Relaxed structures from a DFT study of interstitial H near the interface of HfO2/SiO2 on Si(110)

They can include metastable forms and reference structures, such as a clean host or a free molecule. Learned potentials proposed many of the starting structures, and made any amorphous part.

A periodic cell (H5Hf34O130Si122, net moment 1 μB), relaxed in HSE06:
291
Lattice="10.8885 0 0 0 11.549 0 -0.6497 0.8591 35.8661" pbc="T T T"
Si 2.4 5.848 0.185
Si 8.022 5.99 0.292
Si 1.177 7.902 0.331
Si 6.714 7.964 0.27
Si 2.549 9.853 0.254
Si 7.903 10.029 0.34
Si 6.766 3.953 0.361
Si 6.501 0.372 0.525
Si 8.109 2.038 0.525
Si 2.59 2.127 0.473
Si 1.113 3.933 0.546
Si 1.237 0.215 0.566
Si 3.928 5.952 2.088
Si 5.307 7.896 2.188
Si 3.891 9.788 2.227
Si 5.353 4.056 2.276
Si 9.341 5.97 2.279
Si 10.723 7.908 2.291
Si 9.33 9.844 2.268
Si 5.181 0.195 2.4
Si 9.442 2.087 2.424
Si 3.933 2.168 2.381
Si 10.697 4.045 2.45
Si 10.77 0.159 2.455
Si 2.592 5.975 4.116
Si 6.643 0.172 4.237
Si 6.662 4.059 4.223
Si 8.008 5.984 4.207
Si 1.191 7.88 4.212
Si 6.619 7.881 4.163
Si 2.571 9.781 4.199
Si 7.995 9.795 4.206
Si 1.251 0.171 4.306
Si 2.542 2.145 4.268
Si 7.986 2.107 4.258
Si 1.209 4.077 4.307
Si 5.28 0.185 6.138
Si 5.286 4.049 6.125
Si 3.915 5.966 6.093
Si 9.361 5.975 6.132
Si 5.281 7.878 6.097
Si 10.741 7.88 6.15
Si 3.937 9.8 6.126
Si 9.359 9.796 6.138
Si 10.722 0.177 6.156
Si 3.937 2.122 6.152
Si 9.371 2.114 6.174
Si 10.722 4.055 6.216
Si 6.644 4.032 8.041
Si 7.989 5.969 8.031
Si 6.61 7.873 8.029
Si 1.225 11.728 8.024
Si 2.572 2.115 8.065
Si 8.004 2.112 8.098
Si 1.214 4.035 8.13
Si 2.58 5.951 8.065
Si 1.23 7.889 8.06
Si 2.583 9.808 8.062
Si 7.974 9.794 8.054
Si 6.631 11.738 8.053
Si 9.429 5.981 9.88
Si 10.696 11.716 9.862
Si 3.884 2.12 10.016
Si 9.403 2.116 10.011
Si 5.303 4.005 9.969
Si 3.924 5.907 10.023
Si -0.131 7.907 9.97
Si 5.247 7.868 9.952
Si 3.906 9.805 10.029
Si 9.356 9.803 9.959
Si 5.256 11.738 9.957
Si -0.154 4.057 10.057
Si 1.123 11.697 11.744
Si 2.351 2.142 11.843
Si 6.83 4.034 11.767
Si 8.093 5.98 11.755
Si 6.724 7.86 11.761
Si 6.672 11.77 11.812
Si 1.246 7.821 11.882
Si 8.023 9.823 11.906
Si 8.094 2.063 11.971
Si 2.574 5.889 11.979
Si 2.522 9.804 11.971
Si 1.025 4.053 12.119
Si 5.308 4.098 13.459
Si 5.173 0.424 13.563
Si 3.822 2.312 13.584
Si 5.439 7.961 13.668
Si 4.138 9.895 13.715
Si -0.146 11.7 13.679
Si 9.247 5.968 13.77
Si -0.136 7.766 13.762
Si 9.465 9.69 13.802
Si 3.642 6.414 14.046
Si 9.212 1.891 14.097
Si 10.428 3.983 14.134
H 2.704 7.498 14.438
O 1.208 11.844 14.658
H 5.901 0.687 14.807
H 8.244 6.172 14.852
O 6.383 8.328 14.958
O 3.346 2.721 15.138
O 5.621 4.053 15.102
O 0.623 7.791 15.241
O 3.442 5.397 15.339
O 8.752 9.356 15.258
O 8.251 1.477 15.397
O 3.938 9.741 15.352
O 0.217 4.23 15.646
Si 4.131 4 15.829
Si 7.284 9.24 15.93
O 6.854 10.799 16.112
Si 1.233 11.54 16.232
O 0.383 10.178 16.405
Si 7.629 0.588 16.628
Si 0.856 8.643 16.574
Si 3.435 9.9 16.852
O 2.682 11.334 16.896
O 0.522 1.177 16.997
O 2.392 8.673 17.082
Si -0.159 4.504 17.183
O 9.378 5.39 17.349
O 4.13 3.874 17.418
O 7.203 8.508 17.352
O 6.55 1.427 17.524
O 8.799 11.658 17.642
O -0.043 8.062 17.749
O 10.403 3.169 18.027
O 1.024 5.26 17.989
O 4.49 9.895 18.078
Si 0.482 1.945 18.39
O 7.047 5.905 18.645
Si 8.635 5.767 18.71
O 1.938 2.337 18.995
Si 6.529 1.815 19.105
O 8.978 7.336 19.18
Hf 6.856 7.955 19.18
O 7.306 3.186 19.339
Hf 3.668 3.718 19.329
Si 10.478 8.001 19.289
Hf 9.134 11.143 19.498
O -0.091 1.021 19.629
Si 1.233 5.523 19.594
Si 4.22 9.489 19.642
O 4.773 7.916 19.67
O 5.023 2.059 19.752
O 2.82 5.554 19.798
O 7.731 9.638 19.878
O 7.284 0.631 19.965
O 0.574 6.957 20.019
O 10.381 9.442 20.017
O 8.992 4.994 20.087
O 2.735 9.808 20.134
O 0.566 4.349 20.476
O 5.016 4.801 20.499
Hf 6.991 4.567 20.724
O 5.248 10.147 20.697
O 6.701 6.739 21.016
Hf 1.613 1.483 21.067
O 3.012 2.956 21.117
Hf 4.496 6.66 21.425
O 9.037 11.305 21.536
Hf 6.918 10.776 21.59
O 3.171 12.043 21.792
Hf 10.094 4.668 21.924
Hf 4.595 2.109 21.975
O 3.092 7.98 22.027
O 0.722 11.219 21.994
O 6.389 3.075 22.062
O 9.545 7.47 22.115
Hf 2.483 10.012 22.143
Hf 9.991 9.452 22.25
O 8.075 5.044 22.517
O 7.787 9.228 22.598
O 5.658 12.011 22.625
O 9.444 2.896 22.706
O 1.014 2.176 22.82
O 3.399 5.59 22.789
Hf 7.734 7.136 22.815
O 0.519 5.562 22.981
O 0.951 8.798 22.951
O 5.606 7.407 23.106
Hf 10.138 0.898 23.242
Hf 1.781 6.989 23.448
O 3.757 2.903 23.715
Hf 7.572 2.915 23.755
O 3.783 10.028 23.76
O 8.23 0.993 23.886
O 9.795 10.517 23.906
O 5.975 4.69 24.455
Hf 4.011 4.849 24.528
Hf 4.874 8.499 24.625
O 6.275 10.13 24.64
Hf 4.963 11.684 24.577
Hf 1.911 2.309 24.734
O 6.049 1.876 24.807
O 8.329 6.715 24.754
O 3.331 7.117 24.832
O 0.197 1.172 25.011
O 3.128 0.787 25.255
O 2.09 4.287 25.266
O 0.689 6.807 25.359
Hf 8.27 10.543 25.415
O 7.944 3.524 25.653
Hf 7.142 5.45 26.019
O 5.861 7.092 26.003
O 9.666 9.191 25.985
Hf 9.795 7.321 26.117
O 8.902 12.026 26.473
O 4.498 9.233 26.597
O 5.239 11.81 26.637
Hf 6.44 2.349 26.75
O 3.895 5.419 26.654
Hf 1.755 5.684 26.803
O 1.604 2.063 26.886
O 7.357 9.878 27.092
Hf -0.094 12.084 27.05
O 4.408 2.569 27.212
O 8.582 6.136 27.33
Hf 3.248 0.81 27.413
O 6.231 4.277 27.416
O 1.734 10.844 27.376
Hf 4.455 7.342 27.464
O 0.146 4.687 27.575
O 2.442 7.548 27.607
Hf 5.702 10.215 27.919
O -0.13 7.428 27.981
Hf 1.118 9.047 28.273
Hf 4.399 4.194 28.43
O 6.835 1.618 28.51
O -0.421 1.771 28.481
O 2.46 4.566 28.474
O -0.493 10.464 28.485
Hf 1.04 3.059 28.702
O 5.335 8.511 28.94
Hf 9.769 5.684 28.984
O 4.902 6.072 29.034
O 4.282 11.445 29.017
O 2.632 1.844 29.268
O 8.256 4.634 29.737
O 8.062 11.302 29.692
Si 9.53 10.657 29.852
Si 7.317 1.161 29.97
O 0.192 4.349 30.138
O 1.747 8.962 30.075
O 4.683 3.303 30.325
O 9.252 9.193 30.372
Hf 4.104 1.148 30.593
O 8.333 2.205 30.635
O 9.728 6.756 30.646
Hf 5.36 7.234 30.64
O 6.029 0.914 30.902
O -0.443 11.503 30.872
O 7.223 7.586 31.028
Si 8.172 3.753 31.078
Si 8.786 7.919 31.216
O 3.991 8.401 31.387
Si 2.398 8.493 31.497
O 0.43 2.327 31.652
Si 0.052 3.908 31.709
Si 5.195 4.055 31.722
O 4.841 5.602 31.709
O 6.79 3.91 31.887
O 1.796 7.051 31.917
Si -0.21 0.907 32.137
O 9.391 4.092 32.114
O 3.301 11.783 32.131
O 1.105 4.669 32.664
O 1.993 9.523 32.659
O 4.43 3.115 32.824
O 8.983 8.323 32.77
O 9.292 1.107 32.937
Si 2.288 11.032 33.141
O 0.874 11.8 33.118
Si 1.292 6.203 33.184
O -0.175 6.625 33.678
Si 9.58 7.674 34.097
Si 8.966 1.142 34.51
Si 4.362 3.062 34.453
O 2.275 6.413 34.476
O 2.751 10.929 34.703
O 8.152 2.484 34.933
O 2.822 3.067 34.938
O 8.425 6.877 34.896
H 5.164 8.792 34.944
O 8.175 11.325 34.899
O 5.044 1.694 35.004
O 5.124 4.408 34.959
O -0.632 8.825 35.012
O -0.51 1.236 35.244
H -0.482 4.619 35.275

A periodic cell (H5Hf34O130Si122, charge -1), relaxed in HSE06:
291
Lattice="10.8885 0 0 0 11.549 0 -0.6497 0.8591 35.8661" pbc="T T T"
Si 2.402 5.855 0.181
Si 8.022 5.996 0.293
Si 1.175 7.907 0.328
Si 6.716 7.973 0.266
Si 2.548 9.859 0.254
Si 7.907 10.037 0.34
Si 6.765 3.959 0.357
Si 6.502 0.379 0.522
Si 8.11 2.046 0.522
Si 2.592 2.136 0.472
Si 1.114 3.941 0.543
Si 1.237 0.224 0.563
Si 3.929 5.963 2.078
Si 5.308 7.906 2.183
Si 3.89 9.798 2.224
Si 5.354 4.066 2.272
Si 9.34 5.979 2.279
Si 10.722 7.918 2.286
Si 9.331 9.855 2.266
Si 5.182 0.205 2.395
Si 9.44 2.097 2.421
Si 3.933 2.178 2.379
Si 10.697 4.055 2.446
Si 10.77 0.17 2.452
Si 2.593 5.987 4.102
Si 6.641 0.185 4.233
Si 6.661 4.072 4.222
Si 8.007 5.996 4.208
Si 1.191 7.892 4.207
Si 6.618 7.894 4.159
Si 2.571 9.793 4.197
Si 7.995 9.808 4.203
Si 1.251 0.185 4.304
Si 7.985 2.119 4.256
Si 2.543 2.159 4.267
Si 1.208 4.09 4.303
Si 5.279 0.2 6.134
Si 5.288 4.065 6.127
Si 3.915 5.98 6.076
Si 9.36 5.989 6.133
Si 5.282 7.892 6.093
Si 10.741 7.895 6.146
Si 3.935 9.814 6.125
Si 9.36 9.811 6.133
Si 10.722 0.193 6.156
Si 3.937 2.139 6.152
Si 9.369 2.129 6.173
Si 10.722 4.069 6.213
Si 1.225 0.201 8.026
Si 6.632 0.207 8.046
Si 2.581 5.965 8.041
Si 7.99 5.986 8.035
Si 6.611 7.892 8.025
Si 7.976 9.812 8.049
Si 2.573 2.135 8.066
Si 8.002 2.132 8.098
Si 1.212 4.053 8.129
Si 6.641 4.051 8.051
Si 1.229 7.901 8.057
Si 2.58 9.824 8.061
Si 9.423 5.996 9.89
Si 5.246 7.879 9.943
Si 9.368 9.824 9.947
Si 10.696 11.747 9.865
Si 5.255 11.757 9.947
Si 3.884 2.143 10.019
Si 9.395 2.142 10.017
Si 5.302 4.028 9.981
Si 3.913 5.923 9.993
Si -0.13 7.921 9.971
Si 3.909 9.821 10.023
Si -0.153 4.075 10.061
Si 1.135 11.737 11.741
Si 6.768 4.047 11.832
Si 8.065 5.978 11.754
Si 6.715 7.878 11.761
Si 6.677 11.776 11.795
Si 2.377 2.174 11.867
Si 1.265 7.843 11.867
Si 8.022 9.831 11.879
Si 8.065 2.094 11.967
Si 2.615 5.945 11.968
Si 2.521 9.837 11.963
Si 1.06 4.097 12.102
Si 5.174 0.447 13.537
Si 3.889 2.371 13.582
Si 5.272 4.273 13.571
Si 5.38 7.966 13.64
Si -0.123 7.78 13.737
Si 4.146 9.924 13.696
Si -0.153 11.706 13.667
Si 9.257 5.981 13.752
Si 9.461 9.693 13.775
Si 9.209 1.901 14.082
Si 10.442 3.994 14.112
Si 3.801 6.201 14.051
H 2.761 7.218 14.461
O 1.192 11.83 14.666
H 5.947 0.662 14.763
H 8.273 6.191 14.851
O 6.352 8.341 14.936
O 3.383 2.649 15.165
O 5.684 3.919 15.191
O 0.636 7.822 15.217
O 8.736 9.367 15.232
O 3.907 9.772 15.337
O 8.262 1.476 15.4
O 3.508 5.32 15.482
O 0.217 4.222 15.642
Si 4.191 3.901 15.889
Si 7.266 9.236 15.894
O 6.846 10.793 16.127
Si 1.225 11.539 16.236
O 0.371 10.182 16.44
Si 7.621 0.589 16.615
Si 0.86 8.645 16.561
Si 3.427 9.907 16.839
O 2.666 11.337 16.921
O 0.514 1.18 17.004
O 2.389 8.679 17.091
Si -0.144 4.498 17.175
O 7.203 8.495 17.326
O 9.394 5.386 17.356
O 6.543 1.418 17.529
O 4.181 3.732 17.486
O 8.788 11.663 17.645
O -0.042 8.039 17.729
O 10.412 3.175 18.043
O 1.042 5.247 17.992
O 4.487 9.891 18.07
Si 0.474 1.938 18.397
O 7.052 5.883 18.647
Si 8.641 5.752 18.71
O 1.927 2.317 19.023
Si 6.521 1.8 19.105
Hf 6.855 7.941 19.139
O 8.976 7.325 19.175
Hf 3.653 3.695 19.35
Si 10.478 7.994 19.266
O 7.302 3.167 19.352
Hf 9.129 11.135 19.483
O -0.104 1.012 19.636
Si 1.242 5.529 19.591
Si 4.212 9.478 19.626
O 4.775 7.906 19.662
O 5.023 2.033 19.784
O 2.83 5.559 19.812
O 7.717 9.623 19.867
O 7.281 0.616 19.967
O 0.576 6.961 20.011
O 10.372 9.43 20.003
O 8.993 4.984 20.092
O 2.727 9.785 20.129
O 0.577 4.361 20.483
O 5.013 4.776 20.519
Hf 6.99 4.553 20.725
O 5.227 10.139 20.695
O 6.692 6.721 21.012
Hf 1.614 1.455 21.066
O 3.006 2.929 21.144
Hf 4.491 6.641 21.403
O 9.033 11.286 21.533
Hf 6.91 10.751 21.567
O 3.173 12.016 21.798
Hf 10.095 4.659 21.921
Hf 4.603 2.082 21.969
O 3.09 7.962 22.026
O 0.721 11.197 21.99
O 6.392 3.058 22.071
O 9.541 7.451 22.112
Hf 2.483 9.99 22.134
Hf 9.986 9.434 22.236
O 8.074 5.027 22.522
O 7.782 9.21 22.589
O 5.665 11.988 22.627
O 9.445 2.879 22.7
O 1.01 2.152 22.821
O 3.395 5.578 22.79
Hf 7.726 7.122 22.802
O 0.946 8.78 22.945
O 0.513 5.55 22.991
O 5.6 7.392 23.103
Hf 10.135 0.876 23.232
Hf 1.781 6.976 23.444
O 3.755 2.885 23.722
Hf 7.578 2.901 23.751
O 3.784 10.012 23.758
O 8.237 0.98 23.898
O 9.789 10.495 23.899
O 5.971 4.68 24.456
Hf 4.006 4.826 24.517
Hf 4.87 8.482 24.616
O 6.275 10.114 24.645
Hf 4.964 11.665 24.572
Hf 1.909 2.29 24.727
O 6.049 1.86 24.804
O 8.322 6.711 24.752
O 3.323 7.109 24.836
O 0.196 1.148 25.007
O 3.126 0.769 25.255
O 2.083 4.271 25.262
O 0.682 6.797 25.362
Hf 8.27 10.534 25.408
O 7.942 3.514 25.653
Hf 7.138 5.441 26.011
O 5.857 7.082 26.003
O 9.671 9.187 25.99
Hf 9.789 7.315 26.112
O 8.898 12.013 26.476
O 3.89 5.405 26.649
O 4.492 9.222 26.593
O 5.238 11.8 26.635
Hf 6.437 2.34 26.743
Hf 1.752 5.67 26.793
O 1.601 2.05 26.883
Hf -0.097 12.072 27.044
O 7.356 9.864 27.089
O 4.405 2.558 27.209
O 8.578 6.126 27.325
Hf 3.246 0.798 27.407
O 6.227 4.268 27.412
O 1.731 10.832 27.372
Hf 4.446 7.332 27.456
O 0.142 4.677 27.57
O 2.433 7.535 27.604
Hf 5.7 10.203 27.91
O -0.141 7.422 27.983
Hf 1.111 9.036 28.267
Hf 4.396 4.186 28.423
O 6.834 1.611 28.505
O -0.425 1.763 28.475
O 2.456 4.554 28.47
O -0.495 10.458 28.483
Hf 1.036 3.049 28.698
O 5.328 8.501 28.933
Hf 9.767 5.678 28.978
O 4.896 6.063 29.028
O 4.281 11.435 29.013
O 2.627 1.833 29.265
O 8.252 4.626 29.73
O 8.058 11.293 29.69
Si 9.527 10.651 29.849
Si 7.314 1.153 29.964
O 0.189 4.343 30.131
O 1.745 8.957 30.068
O 4.679 3.296 30.32
O 9.254 9.186 30.369
Hf 4.101 1.14 30.587
O 8.331 2.198 30.628
O 9.72 6.747 30.643
Hf 5.356 7.227 30.632
O 6.026 0.908 30.897
O -0.448 11.5 30.868
O 7.218 7.584 31.017
Si 8.17 3.746 31.071
Si 8.781 7.913 31.213
O 3.987 8.395 31.38
Si 2.395 8.488 31.491
O 0.428 2.324 31.643
Si 0.05 3.904 31.703
Si 5.191 4.048 31.717
O 4.839 5.596 31.701
O 6.787 3.904 31.879
O 1.791 7.045 31.906
Si -0.214 0.905 32.133
O 9.388 4.086 32.106
O 3.299 11.775 32.123
O 1.102 4.667 32.655
O 1.991 9.519 32.651
O 4.426 3.112 32.819
O 8.974 8.32 32.764
O 9.29 1.111 32.932
Si 2.286 11.028 33.138
O 0.872 11.796 33.108
Si 1.286 6.202 33.178
O -0.185 6.623 33.659
Si 9.577 7.674 34.093
Si 8.969 1.15 34.509
Si 4.363 3.065 34.451
O 2.269 6.419 34.465
O 2.748 10.929 34.697
O 8.155 2.492 34.926
O 2.822 3.072 34.932
O 5.128 4.412 34.947
O 8.424 6.88 34.893
H 5.174 8.802 34.934
O 8.179 11.333 34.896
O 5.047 1.697 34.996
O -0.625 8.827 34.996
O -0.501 1.247 35.23
H -0.474 4.628 35.266
